Task: estimate the r2SCAN result for CoO$_4$Y$_2$ [Cmce].
Answer: total magnetic moment per atom 0.00 μB per atom

Task: estimate the LDA result for WCrSiN [Pmm2].
Answer: total magnetic moment per atom 0.00 μB per atom